{"compound": "4H-SiC", "system": "interstitial Ti, 4H polytype, charge +3, spin 1/2, about Cs symmetry, nucleus: Ti with 6 C at 1.96 to 2.42 Å and 6 Si at 2.23 to 2.54 Å, part of the defect and with the most spin", "method": "r2SCAN on HSE06 geometries", "remark": "transition-metal guests' couplings missed their lab check; a mean over unlike nuclei or directions; the orbital term is left out, and may be large; in a test radical the isotropic part was over 25% off the all-electron value", "titanium-47 axial hyperfine parameter b, defined by A∥ = a + 2b [MHz]": 8.06}